Calculated properties

Task: estimate the PET-MAD-S 1.6 (machine-learned potential) result for monoclinic Rb₂NaInI₂Cl₂ (P2/m, no. 10) (remark: doubtful: the cell and its end members may not have kept one structure).
Answer: excess enthalpy over a mechanical mixture of P2/m Rb₂NaInI₄ and P2/m Rb₂NaInCl₄ 38.29 meV atom⁻¹